DFT results

We ran a collision-limit estimate on ωB97M-V//PBE0-D3(BJ) with Lindemann falloff on the gas-phase reaction Ru(CH3)Cp(CO)2 → RuCp(CO)2 + CH3 (remark: not checked against measurements) and found that its common logarithm of an upper bound to k in s⁻¹ at 300 °C, N$_2$ bath gas at 100 Pa is -2.4.
When the loss of one H atom from adsorbed HCHO to the Rh(111) surface, leaving HCO* and H* is calculated with harmonic transition-state theory on RPBE//rev-vdW-DF2, the log10 k$_f$(200 °C) in s⁻¹ is 13.0, the log10 k$_f$(300 °C) in s⁻¹ is 13.0, the log10 k$_f$(400 °C) in s⁻¹ is 13.1, the log₁₀(k_−1/s⁻¹), reverse step, per site with θ = 1 for each reacting adsorbate, T = 300 °C is 7.3 and the log₁₀ of the surface reaction probability per collision from the gas phase at 300 °C is -1.9.
When La,Ta-codoped polar orthorhombic Hf$_{0.5}$Zr$_{0.5}$O$_2$ (Pca2₁) with 3.12% La and 3.12% Ta on the cation sites (zero external stress, one Hf$_{15}$Zr$_{15}$LaTaO$_{64}$ SQS supercell, one domain, index 1 for the long axis and 3 for the polar axis, pointing along P relative to fluorite) is calculated with DFT (LDA) (remark: not checked against measurements), the elastic stiffness constant C$_{11}$ is 398 GPa, the elastic stiffness constant C$_{22}$ is 400 GPa, the elastic stiffness constant C$_{33}$ is 372 GPa, the elastic stiffness constant C$_{23}$ is 137 GPa, the elastic stiffness constant C$_{13}$ is 127 GPa and the elastic stiffness constant C$_{12}$ is 165 GPa.
When the gas-phase fragmentation [GeO(OH)]⁺ → [GeO]⁺ + OH is calculated with ωB97M-V//ωB97X-D3(BJ) (remark: not checked against measurements), the 0 K dissociation energy is 2.90 eV.
When the surface dissociation step CO$_2$* + * → CO* + O* on Al/Ir-terminated IrAl(110) is calculated with rev-vdW-DF2, the O–C distance in the transition state, breaking bond is 1.77 angstrom, the abs(ν$_{imag}$) at the TS, rigid slab is 332 cm^-1, the net adsorbate charge at the transition state from Bader analysis is -1.20 e and the ZPE difference between transition state and initial state is -0.05 eV.
We ran ωB97M-V//PBE0-D3(BJ) on the gas-phase reaction ZnCpMe → ZnMe + Cp (remark: not checked against measurements; unsure, as CCSD(T) disagrees) and found that its bond dissociation energy at 298 K (as an enthalpy) is 303.6 kJ/mol, its Gibbs free energy change of the reaction at 298 K and 1 bar is 248 kJ/mol, its Gibbs free energy change of the reaction at 500 K and 1 bar is 209 kJ/mol and its Gibbs free energy change of the reaction at 700 K and 1 bar is 170 kJ/mol.
We ran r2SCAN with semicore states on an O atom (bonded to 2 In and 1 Ga at 1.84 to 2.28 Å) in amorphous In-Ga oxide (In:Ga = 2:1) (defect-free, quenched sample 1) (remark: such values missed their lab check; a learned potential made the glass) and found that its C_Q (e²qQ/h) of ¹⁷O is 4.01 MHz.
We ran r2SCAN ΔSCF on Ti$_\text{Mg}$ in MgO (charge +2, atom: Mg with 6 O at 2.05 to 2.15 Å, 3.0 Å from the defect) (remark: such values missed their lab check, which had only other elements; the frozen core may make Mg's shifts 10 to 20% too large) and found that its Mg 2p core-level shift (CLS) referenced to the ideal bulk crystal is 0.83 eV, its initial-state term of ΔE$_B$(Mg 2p) (defective minus perfect crystal) is 0.86 eV and its core-hole screening component of the magnesium 2p XPS chemical shift vs. the defect-free crystal is -0.03 eV.